First-principles data

tetragonal YLiF4 (space group I4_1/a, no. 88), neutral missing Y atom, 24-atom cell by hybrid DFT (HSE06) => cell spin magnetic moment 3 μB, largest local magnetic moment (spin contribution) 0.502 μB
thortveitite-type Sc2Ge2O7 (space group C2/m), Pb substituting for Sc, 1 in 6 by r²SCAN+rVV10 => cell spin magnetic moment 1 μB, largest local magnetic moment (spin contribution) 0.200 μB
orthorhombic AgYBaS2Se (space group Cmcm, no. 63), As dopant on a Se site, 1 in 6 by DFT (r2SCAN) (remark: doubtful) => cell spin magnetic moment 0.996 μB, largest local magnetic moment (spin contribution) 0.250 μB
monoclinic TiAl4O8 (space group C2/m, no. 12), Pb dopant on an Al site (4-fold site), 1 in 12 by DFT-PBEsol => cell spin magnetic moment 1 μB, largest local magnetic moment (spin contribution) 0.144 μB
M'-TaGdO4, Hf dopant on a Ta site, 25% Hf by DFT (r2SCAN) => cell spin magnetic moment 27 μB, largest local magnetic moment (spin contribution) 6.745 μB
rhombohedral Al4NiPtCo2 (space group R-3m, no. 166), neutral antisite Al on the Pt sublattice, 32-atom cell by r²SCAN+rVV10 (remark: doubtful) => cell spin magnetic moment 9.414 μB
orthorhombic NaCsC2 (space group Pbcm, no. 57), neutral missing Na atom, 32-atom cell by DFT (r2SCAN) => cell spin magnetic moment 1 μB, largest local magnetic moment (spin contribution) 0.041 μB
Sr2SbSnAs (space group P-1), Si substituting for As, 1 in 6 by r²SCAN+D3(BJ)-ATM => cell spin magnetic moment 1 μB, largest local magnetic moment (spin contribution) 0.208 μB
MgCd5SeTe5 (space group Pm), neutral Cd vacancy (site 3 of 5), 24-atom cell by DFT (LDA) (remark: doubtful) => cell spin magnetic moment 0.264 μB, largest local magnetic moment (spin contribution) 0.036 μB
2H-MoS2, Gd dopant on a Mo site, 1 in 8 by rVV10 (remark: doubtful) => cell spin magnetic moment 4.938 μB, largest local magnetic moment (spin contribution) 6.764 μB
orthorhombic Sr3SiO (space group Imma, no. 74), Sb dopant on a Si site, 1 in 8 by r²SCAN+D3(BJ)-ATM (remark: doubtful) => cell spin magnetic moment 0.214 μB, largest local magnetic moment (spin contribution) 0.005 μB
monoclinic TaSn2VSe8 (space group P2/m, no. 10), Sb dopant on a Se site (next to 1 Sn and 2 Ta), 1 in 16 by HSE06+D3(BJ) => cell spin magnetic moment 4.818 μB, largest local magnetic moment (spin contribution) 1.925 μB
monoclinic Zn4Mg3S7 (space group Cm, no. 8), neutral missing Zn atom (site 2 of 4), 42-atom cell by DFT (LDA) (remark: doubtful: the moment doesn't fit the electron count, so bands are partly filled on this k-mesh) => cell spin magnetic moment 1.832 μB, largest local magnetic moment (spin contribution) 0.322 μB
cubic MnTl2MgF6 (space group Fm-3m, no. 225), O dopant on a F site, 1 in 18 by DFT (r2SCAN) => cell spin magnetic moment 14 μB, largest local magnetic moment (spin contribution) 4.441 μB
PtCl2Br2 (space group P-1), S substituting for Br, 1 in 14 by r²SCAN+D3(BJ) => cell spin magnetic moment 1 μB, largest local magnetic moment (spin contribution) 0.505 μB
cubic RuMg2H6 (space group Fm-3m, no. 225), neutral missing Ru atom, 72-atom cell by vdW-DF-cx => cell spin magnetic moment 2 μB, largest local magnetic moment (spin contribution) 0.244 μB
alpha-Ge3N4, Nb dopant on a Ge site (site 2 of 2), 1 in 12 by r²SCAN+D3(BJ) => cell spin magnetic moment 1 μB, largest local magnetic moment (spin contribution) 0.470 μB
orthorhombic BiSr2RbO5 (space group Immm, no. 71), N dopant on an O site (6-fold site), 1 in 20 by r²SCAN+D3(BJ)-ATM => cell spin magnetic moment 1 μB, largest local magnetic moment (spin contribution) 0.736 μB
monoclinic FeOBr (space group P2/c, no. 13), neutral missing O atom, 24-atom cell by SOGGA (remark: doubtful) => cell spin magnetic moment 0.298 μB, largest local magnetic moment (spin contribution) 3.646 μB
orthorhombic Zn2Mg2CsAs3 (space group Pmmm, no. 47), neutral As self-interstitial, 32-atom cell by r²SCAN+D3(BJ)-ATM (remark: doubtful) => cell spin magnetic moment 0.333 μB, largest local magnetic moment (spin contribution) 0.066 μB
orthorhombic Lu2Ba2O5 (space group Ima2, no. 46), neutral missing Ba atom, 36-atom cell by DFT-PBEsol (remark: doubtful) => cell spin magnetic moment 0.332 μB, largest local magnetic moment (spin contribution) 0.068 μB
hexagonal CrLa3BeS7 (space group P6_3, no. 173), neutral missing S atom (site 3 of 3), 24-atom cell by TM (remark: not the ground state) => cell spin magnetic moment 8 μB, largest local magnetic moment (spin contribution) 3.516 μB
cubic KRb3H4 (space group Pm-3m, no. 221), neutral missing K atom, 32-atom cell by DFT-PBEsol (remark: doubtful: the moment doesn't fit the electron count, so bands are partly filled on this k-mesh) => cell spin magnetic moment 0.874 μB, largest local magnetic moment (spin contribution) 0.072 μB
trigonal KCsSeF6 (space group P312, no. 149), neutral Cs self-interstitial, 27-atom cell by DFT (r2SCAN) => cell spin magnetic moment 0.999 μB, largest local magnetic moment (spin contribution) 0.184 μB